Computed values

compound; space group; case; method; remark; result
4H-silicon carbide; P6₃mc; Al-on-Si substitution paired with a Sc-on-Si substitution, 4H polytype, charge -1, spin 1/2, on the hexagonal site of Si and the quasi-cubic site of Si, about Cs symmetry, nucleus: C with 4 Si at 1.87 to 1.91 Å, 2.81 Å from the atom with the most spin, mean of 2 alike; r2SCAN on HSE06 geometries; in a test radical the isotropic part was over 25% off the all-electron value; "isotropic ¹³C hyperfine coupling a 19.8 MHz; axial ¹³C hyperfine coupling b (A∥ = a + 2b) 6.51 MHz"
C; Fd-3m; Si on C's site next to a vacancy of C, charge 0, spin 1, about D3d symmetry, nucleus: C with 4 C at 1.53 to 1.55 Å, 2.46 Å from the atom with the most spin, mean of 12 alike; r2SCAN on HSE06 geometries; in a test radical the isotropic part was over 25% off the all-electron value; "isotropic ¹³C hyperfine coupling a 4.50 MHz; axial ¹³C hyperfine coupling b (A∥ = a + 2b) 1.44 MHz"
polar orthorhombic hafnia; Pca2₁; C-on-O substitution paired with a Ti-on-Hf substitution, charge -1, spin 1/2, on the O site with 3 Hf at a mean 2.10 Å, about C1 symmetry, nucleus: C with 1 Ti at 1.89 Å and 2 Hf at 2.24 to 2.25 Å, part of the defect and with the most spin; DD-PBE0 on HSE06 geometries; "this charge is never the stable one; the electron may be partly the host's own"; "isotropic ¹³C hyperfine coupling a 35.0 MHz; axial ¹³C hyperfine coupling b (A∥ = a + 2b) 52.1 MHz; net spin on the atom (in its Voronoi cell) 0.667 electrons"
α-Al2O3; R-3c; C on O's site next to Si on Al's site, charge +2, spin 1/2, about C1 symmetry, nucleus: C with 1 O at 1.53 Å, 1 Si at 1.87 Å and 2 Al at 2.07 to 2.09 Å, part of the defect and with the most spin; HSE06 hybrid DFT; -; "isotropic ¹³C hyperfine coupling a 72.3 MHz; axial ¹³C hyperfine coupling b (A∥ = a + 2b) 71.3 MHz; net spin on the atom (in its Voronoi cell) 0.690 electrons; net s spin on the atom (in its PAW sphere) 0.023 electrons; net p spin on the atom (in its PAW sphere) 0.382 electrons"
monoclinic zirconium dioxide; -; C-on-O substitution paired with a Ga-on-Zr substitution, charge +2, spin 1/2, on the O site with 3 Zr at a mean 2.09 Å, about C1 symmetry, nucleus: C with 2 O at 1.34 Å, 1 Ga at 1.90 Å and 1 Zr at 2.68 Å, part of the defect and with the most spin; DD-PBE0 on HSE06 geometries; -; "isotropic ¹³C hyperfine coupling a 48.9 MHz; axial ¹³C hyperfine coupling b (A∥ = a + 2b) 45.0 MHz; net spin on the atom (in its Voronoi cell) 0.472 electrons"
aluminum nitride; -; C-on-N substitution paired with a Mg-on-Al substitution, charge -1, spin 1/2, about C3v symmetry, nucleus: C with 3 Al at 1.91 Å and 1 Mg at 2.16 Å, part of the defect and with the most spin; HSE06 hybrid DFT; -; "isotropic ¹³C hyperfine coupling a 28.1 MHz; axial ¹³C hyperfine coupling b (A∥ = a + 2b) 59.2 MHz; net spin on the atom (in its Voronoi cell) 0.675 electrons; net s spin on the atom (in its PAW sphere) 0.016 electrons; net p spin on the atom (in its PAW sphere) 0.331 electrons"
cubic boron nitride; -; C-on-N substitution paired with a C-on-N substitution, charge -1, spin 1/2, about C2v symmetry, nucleus: C with 4 B at 1.56 to 1.62 Å, part of the defect and with the most spin, mean of 2 alike; r2SCAN on HSE06 geometries; in a test radical the isotropic part was over 25% off the all-electron value; "isotropic ¹³C hyperfine coupling a 46.5 MHz; axial ¹³C hyperfine coupling b (A∥ = a + 2b) 30.6 MHz"